Computed values

crystal, space group, functional, result
orthorhombic BiPd2Ca2, Immm, r2SCAN, Ca 3d projected DOS at the Fermi level (states/eV per Ca atom) 0.18; Pd 4d projected DOS at the Fermi level (states/eV per Pd atom) 0.34; Bi 6s projected DOS at the Fermi level (states/eV per Bi atom) 0.024; Bi 6p projected DOS at the Fermi level (states/eV per Bi atom) 0.51
Y3In3PaSe8, R-3m, r2SCAN+rVV10, magnitude of the Pa spin magnetic moment with spin-orbit coupling 0.87 μB
hexagonal PtLaP, P-6m2, r2SCAN, E_form -1.55 eV/atom
monoclinic SnYF7, P21/c, r2SCAN, inverse volume compressibility 51.3 GPa
triclinic C14H18N12NiO8, P-1, r2SCAN+rVV10, stiffness matrix element C11 25.4 GPa; stiffness matrix element C12 19.3 GPa; stiffness matrix element C13 13.6 GPa; stiffness matrix element C22 38.8 GPa; stiffness matrix element C23 5.2 GPa; stiffness matrix element C33 23.9 GPa
CsTl2GaF6, R-3m, r2SCAN, density-of-states mass of conduction electrons 1.3 mₑ; conduction-band effective DOS at 300 K 3.9e+19 cm^-3; energy of the next conduction band above the lowest one 0.71 eV; hole effective mass mh* 2.7 mₑ; valence band DOS mass 15 mₑ; Nv at 300 K 1.4e+21 cm^-3
tetragonal PuSe2, P4/nmm, r2SCAN, mean atoms-in-molecules (AIM) charge on Pu 1.72 e; mean atoms-in-molecules (AIM) charge on Se -0.86 e
monoclinic ZnCl2, -, r2SCAN + spin-orbit coupling, r2SCAN-calculated gap including spin-orbit effects 4.64 eV